Simulation summary

Sr₂Fe₃Sb(PO₄)₆ (No. 146) by r2SCAN+rVV10, calibrated => δIS(¹²¹Sb) 8.98 mm/s
PdSbSe (No. 198), element: Sb by r2SCAN, calibrated => δIS(¹²¹Sb) -2.44 mm/s